First-principles data

Compound  Symmetry  Method  Computed smallest valence-to-conduction band gap at the same k-point [eV]  experiment
2H-SnS2  P-3m1  r2SCAN0  3.568  smallest direct gap = 2.88 eV (CdI2 type (C6), direct transition, optical absorption)
NaNCO  R3m  DFT (PBEsol)  4.563  -